Task: estimate the rev-vdW-DF2 result for dissociation of adsorbed CH3CHCH into CH2CHCH* and H* on Si-terminated t-MoSi2(112) (tetragonal) (remark: this method missed its lab check).
Answer: activation barrier from the adsorbed reactant 0.67 eV

Task: estimate the r²SCAN+rVV10//rev-vdW-DF2 result for the formation of adsorbed carbon and boron atoms from BC adsorbed on Rh(111) (remark: the same calculation in rev-vdW-DF2 missed its lab check; the slab's lower magnetic state isn't used).
Answer: activation barrier from the adsorbed reactant 0.82 eV